## ordered Mg0.625Zn0.375 [P63/mcm]
r²SCAN results
orbital-resolved DOS at EF for Zn 3d (eV⁻¹ per Zn atom): 0.003

## Fe2PdPt3 [Fddd]
r²SCAN results
orbital-resolved DOS at EF for Fe 3d (eV⁻¹ per Fe atom): 0.52
orbital-resolved DOS at EF for Pd 4d (eV⁻¹ per Pd atom): 0.38
orbital-resolved DOS at EF for Pt 5d (eV⁻¹ per Pt atom): 0.39

## La7Ir2Te2 [Imm2]
r²SCAN results
orbital-resolved DOS at EF for La 5d (eV⁻¹ per La atom): 0.73
orbital-resolved DOS at EF for La 4f (eV⁻¹ per La atom): 0.069
orbital-resolved DOS at EF for Ir 5d (eV⁻¹ per Ir atom): 0.21
orbital-resolved DOS at EF for Te 5s (eV⁻¹ per Te atom): 0.017
orbital-resolved DOS at EF for Te 5p (eV⁻¹ per Te atom): 0.073

## CoNiZn2 [P4/mmm]
r²SCAN results
orbital-resolved DOS at EF for Co 3d (eV⁻¹ per Co atom): 0.67
orbital-resolved DOS at EF for Ni 3d (eV⁻¹ per Ni atom): 0.41
orbital-resolved DOS at EF for Zn 3d (eV⁻¹ per Zn atom): 0.015

## ScGa [Pm-3m]
r²SCAN results
orbital-resolved DOS at EF for Sc 3d (eV⁻¹ per Sc atom): 0.58
orbital-resolved DOS at EF for Ga 4s (eV⁻¹ per Ga atom): 0.038
orbital-resolved DOS at EF for Ga 4p (eV⁻¹ per Ga atom): 0.12

## Hf2Ir [I4/mcm]
r²SCAN results
orbital-resolved DOS at EF for Hf 5d (eV⁻¹ per Hf atom): 0.94
orbital-resolved DOS at EF for Ir 5d (eV⁻¹ per Ir atom): 0.37

## ScZr2AlN [P4/mmm]
r²SCAN results
orbital-resolved DOS at EF for Sc 3d (eV⁻¹ per Sc atom): 0.69
orbital-resolved DOS at EF for Zr 4d (eV⁻¹ per Zr atom): 1.00
orbital-resolved DOS at EF for Al 3p (eV⁻¹ per Al atom): 0.096
orbital-resolved DOS at EF for N 2p (eV⁻¹ per N atom): 0.10

## CaPd4In3 [P4/mmm]
r²SCAN results
orbital-resolved DOS at EF for Ca 3d (eV⁻¹ per Ca atom): 0.25
orbital-resolved DOS at EF for Pd 4d (eV⁻¹ per Pd atom): 0.22
orbital-resolved DOS at EF for In 5s (eV⁻¹ per In atom): 0.086
orbital-resolved DOS at EF for In 5p (eV⁻¹ per In atom): 0.42

## Hf2Ti3Ga4 [P21/c]
r²SCAN results
orbital-resolved DOS at EF for Hf 5d (eV⁻¹ per Hf atom): 0.71
orbital-resolved DOS at EF for Ti 3d (eV⁻¹ per Ti atom): 0.93
orbital-resolved DOS at EF for Ga 4s (eV⁻¹ per Ga atom): 0.009
orbital-resolved DOS at EF for Ga 4p (eV⁻¹ per Ga atom): 0.14

## MoFe14Ge [Cmmm]
r²SCAN results
orbital-resolved DOS at EF for Mo 4d (eV⁻¹ per Mo atom): 1.00
orbital-resolved DOS at EF for Fe 3d (eV⁻¹ per Fe atom): 0.54
orbital-resolved DOS at EF for Ge 4s (eV⁻¹ per Ge atom): 0.064
orbital-resolved DOS at EF for Ge 4p (eV⁻¹ per Ge atom): 0.15

## Sc6IrAg5 [Cmmm]
r²SCAN results
orbital-resolved DOS at EF for Sc 3d (eV⁻¹ per Sc atom): 0.85
orbital-resolved DOS at EF for Ir 5d (eV⁻¹ per Ir atom): 0.21
orbital-resolved DOS at EF for Ag 4d (eV⁻¹ per Ag atom): 0.074

## Zr5Co2Ga [I4/mcm]
r²SCAN results
orbital-resolved DOS at EF for Zr 4d (eV⁻¹ per Zr atom): 0.85
orbital-resolved DOS at EF for Co 3d (eV⁻¹ per Co atom): 0.69
orbital-resolved DOS at EF for Ga 4s (eV⁻¹ per Ga atom): 0.028
orbital-resolved DOS at EF for Ga 4p (eV⁻¹ per Ga atom): 0.29